Computed values

Crystal	Space group	Theory	Remark	ΔE_mix vs. I4/mmm Ru2Al3 and I4/mmm Ru2Ge3 [meV atom⁻¹]
Ru4Al3Ge3	Cmmm, No. 65	DFT (LDA)	doubtful: it includes the strain energy of another functional's geometry	-46.11